r²SCAN+rVV10 run on BaSF (space group C2/m) finished: net moment = 0.00 μB per atom
DFT (r2SCAN) run on AgSbKr2Cl6 (space group Fm-3m) finished: net moment = 0.00 μB per atom
DFT (r2SCAN) run on Co6Ga2Se6S3 (space group F222) finished: net moment = 0.00 μB per atom
r²SCAN+rVV10 run on trigonal Pb2S (space group P-3m1, trigonal) finished: net moment = 0.00 μB per atom
r²SCAN+rVV10 run on Rb3NiO2 (space group P42/mnm) (remark: the magnetic order is undecided) finished: net moment = 0.17 μB per atom
r²SCAN+rVV10 run on orthorhombic Pb2OI2 (space group Ibam, orthorhombic) finished: net moment = 0.00 μB per atom
DFT (r2SCAN) run on orthorhombic Li2NiCoO4 (space group Imma, orthorhombic) (remark: the magnetic order is undecided) finished: net moment = 0.12 μB per atom
r²SCAN+D4 run on monoclinic (N2S3)(AsF6)2 (space group C2, monoclinic) finished: net moment = 0.00 μB per atom